DFT results

r²SCAN run on CrFe₃Ir₄ (I4/mmm, #139) (remark: doubtful) finished: D(E) averaged from about 0.2 eV below to about 0.2 eV above EF = 0.856 states/eV per atom, electron spin polarization in an energy window around EF = 4.88 %, maximum local spin moment = 2.894 μB